Within r2SCAN with a full core hole, an O atom (neighbours Ga at 1.87 Å (which has 4 O), Ga at 1.92 Å (5 O), In at 2.09 Å (5 O); 2.91 Å from the defect) at an O vacancy (charge 0; the missing O was bonded to 2 In and 1 Ga; nearest metals In at 1.4 Å, Ga at 1.7 Å, In at 2.2 Å, Ga at 3.7 Å and Ga at 3.7 Å) in amorphous InGaZnO4 (1 eV broadening, energy scale calibrated to ZnO's measured peak) (remark: not checked against measurements; a learned potential made the glass) is found to have an O K-edge XANES peak height (absolute cross section, peak 1 of 2) of 1.20 Mb and an O K-edge absorption cross section at the 2nd of 2 peaks of 0.56 Mb.